| Compound | Space group | Theory | Single-crystal elastic constant C44 [GPa] | Single-crystal elastic constant C55 [GPa] | Single-crystal elastic constant C66 [GPa] |
|---|---|---|---|---|---|
| CaMg₅Cu₂ | Immm, #71 | r²SCAN | 15.6 | 34.6 | 35.8 |